DFT results

- substrate-free (11-20) slab of 8 cation planes cut from hexagonal La2O3 (space group P-3m1), indexed on a 3.9 × 3.9 × 6.1 Å cell, with 4 H2O taken up on each face per 41 Å² cell: r²SCAN+rVV10 (remark: not checked against measurements; some molecules are loosely bound and turn easily; sensitive to the arrangement of H) mean cation–anion bond length in cation layer 7 (numbered from the higher-vacuum-level side) 2.439 Å, mean cation–anion bond length in cation layer 8 (numbered from the higher-vacuum-level side) 2.452 Å